Within transition-state theory on PBEsol with r2SCAN+rVV10's prefactor, one adsorbed F atom on an Au(111) substrate (remark: the same calculation in r2SCAN+rVV10 missed its lab check on barriers) is found to have a rate per path of hopping in the easiest direction (25 °C) of 1.7e+11 s⁻¹.
Within transition-state theory on RPBE with r2SCAN+rVV10's prefactor, one adsorbed Y atom on an Cu(100) substrate (remark: the same calculation in r2SCAN+rVV10 missed its lab check on barriers) is found to have a rate per path of hopping in the easiest direction (25 °C) of 5.2e+07 s⁻¹, a rate per path of hopping in the easiest direction (100 °C) of 4.2e+08 s⁻¹, a rate per path of hopping in the easiest direction (250 °C) of 4.7e+09 s⁻¹ and a rate per path of hopping in the easiest direction (400 °C) of 1.8e+10 s⁻¹.